Computed values

Compound	Symmetry	System	Functional	Remark	Result
AlCrSe3	P21/m	-	revTPSS	-	hole mass (harmonic mean over directions) 0.875 m_e; largest spin moment on one atom 3.019 μB
Ti10VSb5	C2	neutral Ti vacancy (6-fold site), 32-atom cell	HSE06	-	density of states within about 0.4 eV of the Fermi level 0.577 states/eV per atom
Pt2FeTi	I4/mmm	(1 0 0) surface plane, 7.7 Å thin film	LDA	doubtful	magnetic moment 0.56 μB/atom
La5NS4	I4/mmm	(1 1 0) surface plane, 8.6 Å thin film	r2SCAN	-	density of states within about 0.2 eV of the Fermi level 0.349 states/eV per atom